Calculated properties

Within AMSET without the carriers' screening of phonons (r²SCAN's bands fitted to HSE06's, with spin-orbit coupling), chalcopyrite SnMgAs2 (I-42d) is found to have an AMSET hole drift mobility at T = 900 K of 24 cm² V⁻¹ s⁻¹, a peak thermoelectric power factor (PF) for holes calculated with AMSET at 900 K of 29.3 μW/(cm K²), a S (AMSET, p = 10¹⁹ cm⁻³, T = 900 K) of 462 uV/K, a p-type zT_max at 900 K for an assumed κ_lat of 1.27, a μ_h (AMSET, 900 K, second-best axis) of 24 cm² V⁻¹ s⁻¹ and a polar optical phonon scattering rate of holes in the pure crystal at 900 K of 91.5 per ps. SnHfS3 (Pnma) was studied in AMSET without the carriers' screening of phonons (r²SCAN's bands fitted to HSE06's, with spin-orbit coupling), where its AMSET hole drift mobility at T = 900 K equals 4 cm² V⁻¹ s⁻¹, its peak thermoelectric power factor (PF) for holes calculated with AMSET at 900 K equals 3.6 μW/(cm K²), its S (AMSET, p = 10¹⁹ cm⁻³, T = 900 K) equals 418 uV/K, its p-type zT_max at 900 K for an assumed κ_lat equals 0.28, its μ_h (AMSET, 900 K, second-best axis) equals 4 cm² V⁻¹ s⁻¹ and its polar optical phonon scattering rate of holes in the pure crystal at 900 K equals 434.7 per ps.